A pair of substitutional Mn and Si atoms on the Cu sublattice of Cu (No. 225) (cell with 108 lattice sites, actual separation 2.60 Å, nominal site separation 2.53 Å, 4 mutual host neighbours) was studied in RPBE on rescaled r2SCAN geometries (remark: the same calculation in r2SCAN missed its lab check on indium's pairs in Cu and Ag), where its pair binding energy (positive when binding is favorable) equals 0.042 eV.
The Pt-O pair (Pt on Ni's site and O off-centre on a vacant Ni site) in NiSi (Pnma) (MnP type structure, 96-site supercell) was studied in PBEsol on rescaled r2SCAN geometries (remark: not checked against measurements; may include binding to the vacancy beside O; the interaction reaches far, so further shells and periodic images may matter), where its maximum binding energy among the configurations examined (attraction positive) equals 0.128 eV.
Within PBEsol on rescaled r2SCAN geometries, interstitial N paired with Si substituting for Ru in Ru (No. 194) (cell with 96 lattice sites, defect–defect distance 4.50 Å, 1 bridging host atom, N 6-fold coordinated to Ru) (remark: not checked against measurements; the interaction reaches far, so further shells and periodic images may matter) is found to have a pair binding energy (positive when binding is favorable) of 0.099 eV.
Within PBEsol on rescaled r2SCAN geometries, interstitial O paired with Cu substituting for Ru in AlRu (No. 221) (CsCl-structured host, 108-site supercell, separation 2.31 Å, disjoint first-neighbour shells, local environment of O: 2 Al, 1 Ru) (remark: not checked against measurements; the interaction reaches far, so further shells and periodic images may matter) is found to have a pair binding energy (positive when binding is favorable) of 0.075 eV.
Within RPBE on rescaled r2SCAN geometries, the Ru-O pair (Ru on Ni's site and O off-centre on a vacant Ni site) in NiAl (Pm-3m) (CsCl type structure, 108-site supercell, 3.37 Å apart, on lattice sites 4.05 Å apart, sharing 3 host neighbours, O beside 4 Al and 1 Ni) (remark: not checked against measurements; may include binding to the vacancy beside O) is found to have a pair binding energy (positive when binding is favorable) of 0.084 eV.
Interstitial H paired with F sitting off-centre in the Mo vacancy in Mo (No. 229) (pair at 2.66 Å in a cell of 108 lattice sites, bridged by 2 host atoms, 5 Mo in the first shell of F, 4 in that of H) was studied in PBEsol on rescaled r2SCAN geometries (remark: not checked against measurements; may include binding to the vacancy beside F; the interaction reaches far, so further shells and periodic images may matter), where its pair binding energy (positive when binding is favorable) equals 0.084 eV.
one Pt atom on free-standing pristine monolayer 1H-WSe2, at 6% biaxial tension was studied in RPBE on r2SCAN+rVV10 geometries (remark: the same calculation in r2SCAN+rVV10 missed its lab check), where its E_sheet + E_free atom − E_sheet+atom at the most stable site equals 2.48 eV and its ΔETS for atom permeation, referenced to the gas-phase atom equals -1.48 eV.
Interstitial O paired with Co substituting for Al in Al (No. 225) (108-atom host supercell) was studied in RPBE on rescaled r2SCAN geometries (remark: not checked against measurements; too high if the lone guest has a lower state with a moment; may not be converged with the k-mesh), where its maximum binding energy among the configurations examined (attraction positive) equals 0.010 eV.
single Cs adatom on a free-standing pristine InSe monolayer was studied in r2SCAN+rVV10 (remark: this method missed its lab check; may not be converged), where its E_sheet + E_free atom − E_sheet+atom at the most stable site equals 1.88 eV, its ΔETS for atom permeation, referenced to the gas-phase atom equals 1.28 eV, its most favourable site energy per Cs atom relative to bulk Cs equals -1.10 eV and its E_f of the penetration transition state (μ_Cs = bulk Cs) equals 2.06 eV.
Within HSE06+rVV10 on r2SCAN+rVV10 geometries, a single Al adatom on free-standing pristine monolayer 1H-WSe₂ under 6% biaxial tensile strain (remark: the same calculation in r2SCAN+rVV10 missed its lab check; at its deepest site the atom has taken the place of one W, which it pushed off) is found to have an E_sheet + E_free atom − E_sheet+atom at the most stable site of 3.31 eV.
Within DFT (r2SCAN), the Mn-F pair (Mn on Co's site and F off-centre on a vacant Co site) in Co (Fm-3m) (108-site supercell, 2.05 Å apart, on lattice sites 2.48 Å apart, sharing 2 host neighbours, F beside 2 Co) (remark: this method missed its lab check on indium's pairs in Cu and Ag; r2SCAN overstates cobalt's moment; may include binding to the vacancy beside F) is found to have a pair binding energy (positive when binding is favorable) of 0.188 eV.
single Si atom on free-standing h-BN (monolayer), four-atom vacancy of one N and its three neighbours, 6 rim atoms → O was studied in r2SCAN+rVV10 (remark: barely checked against measurements), where its BE at the most stable site (vs. gas-phase atom, positive if bound) equals 0.59 eV and its energy of the most stable site referenced to the pristine-sheet adatom equals 0.16 eV.